Computed values

At the r2SCAN meta-GGA level, a neutral Mg self-interstitial (Mg_i) in trigonal Mg3La3Ir2Au in P31m, no. 157 (periodic cell with 27 atoms) shows an electronic DOS in a window of about ±0.4 eV centered on the Fermi energy of 0.599 states/eV per atom. At the HSE06 hybrid DFT level, substitutional Ta on the Sr site (Ta_Sr) in monoclinic SrYZn2Ga2 in C2/m, no. 12 (1 in every 4 substituted) shows a substitutional energy of 3.2 eV. According to HSE06 hybrid DFT, tetragonal GaAl2AsSb2 in I-4m2, no. 119 has a computed bandgap of 1.1 eV. According to r2SCAN meta-GGA, the (110) surface of AgSn in I4/m (15.0 Å film) has a specific surface energy of 0.4 J m-2. According to DFT (PBEsol), the (110) surface of WMn2Si in Fm-3m (6.1 Å film) has an electronic DOS in a window of about ±0.2 eV centered on the Fermi energy of 0.977 states/eV per atom, a spin polarization near E_F of -25.97 % and a maximum spin magnetic moment on a single atom of 1.181 Bohr magnetons. At the HSE06 hybrid DFT level, a neutral Ag vacancy defect (Vac_Ag) in monoclinic SrAg2RhF8 in P2/m, no. 10 (36-atom cell, chemical potentials of the pure elements) (remark: doubtful: it includes the strain energy of another functional's geometry) shows a formation energy of 1.3 eV. According to SCAN+rVV10, neutral antisite Ti on the Zr sublattice (Ti_Zr) in hexagonal Zr2Ti3Al in P-62c, no. 190 (36-atom cell, chemical potentials of the pure elements) (remark: doubtful: it includes the strain energy of another functional's geometry) has a formation energy of 0.2 eV. At the r²SCAN+D3(BJ) level, an isolated sheet of monoclinic As2S2Se in P21/c, no. 14 (1 layer thick) shows an electron affinity of 3.5 eV. At the r2SCAN meta-GGA level, the trigonal Ir2CoAl (11-20) surface in P3m1, no. 156 (film thickness 5.4 Å) (remark: doubtful) shows a specific surface energy of 2.5 J m-2. At the r2SCAN meta-GGA level, the tetragonal Mg2RhAu (110) surface in P4/mmm, no. 123 (film thickness 13.7 Å) shows an E_vac − E_F of 4.4 eV. According to HSE06 hybrid DFT, substitutional Se on the P site (Se_P) (next to 1 B) in monoclinic GaBPSb in Cm, no. 8 (1 in every 6 substituted) has an electronic DOS in a window of about ±0.4 eV centered on the Fermi energy of 0.155 states/eV per atom. At the DFT (PBEsol) level, Hf substituting for Cu (site 2 of 2) in Cu2ZnGeTe4 in I-4 (1 in 8) shows a substitutional energy of 0.4 eV. According to DFT (PBEsol), a neutral Co vacancy defect (Vac_Co) (site 2 of 3) in monoclinic Fe5Co3B8 in Pm, no. 6 (periodic cell with 32 atoms) has an electronic DOS in a window of about ±0.4 eV centered on the Fermi energy of 0.680 states/eV per atom, a spin polarization near E_F of -46.38 %, a total magnetic moment per cell of 9.334 Bohr magnetons and a maximum spin magnetic moment on a single atom of 1.273 Bohr magnetons. At the optB88-vdW level, substitutional Pb on the Ga site (Pb_Ga) in rhombohedral Al3GaSb3As in R3m, no. 160 (1 in every 4 substituted) (remark: doubtful: it includes the strain energy of another functional's geometry) shows a substitutional energy of 1.1 eV. At the DFT (PBEsol) level, the cubic Rb3CrH6 (110) surface in Fm-3m, no. 225 (film thickness 12.3 Å) shows an ionisation energy of 3.2 eV. According to HSE06 hybrid DFT, substitutional Al on the Si site (Al_Si) (site 3 of 3) in monoclinic Ge5Si3C6 in Cm, no. 8 (1 in every 9 substituted) (remark: doubtful: it includes the strain energy of another functional's geometry) has a substitutional energy of 0.2 eV.